{"compound": "CrF4Sr", "space_group": "I4/mcm", "system": "element: Cr", "method": "r²SCAN+U+V", "mean U by linear response in r2SCAN [eV]": 5.78, "mean V to the ligands by linear response in r2SCAN [eV]": 2.04}
{"compound": "BaIO2Sb", "space_group": "Cmcm", "method": "r2SCAN", "formation energy [eV/atom]": -2.07}
{"compound": "Ruddlesden–Popper Ba3O7Zr2", "method": "r2SCAN", "volume [Å³/atom]": 16.1}
{"compound": "CoP", "space_group": "Pnma", "method": "the RPA on formation and cohesion (on r²SCAN's orbitals)", "remark": "from ferromagnetic hcp Co", "formation energy by the RPA [eV per atom]": -0.46, "observed": "formation enthalpy -30 kcal/mol (orthorhombic, 298 K)"}